First-principles data

## alpha-RbN3 in I4/mcm
r²SCAN+rVV10 results
calculated E_g: 4.7 eV

## CrBO3 in R-3c
DFT-r2SCAN results
calculated E_g: 2.5 eV

## Lu(SeO3)F in P21/m
DFT-HSE06 results
calculated E_g: 5.3 eV

## BaBi2O4 in C2/m
G0W0 with spin-orbit coupling results
calculated E_g: 4.3 eV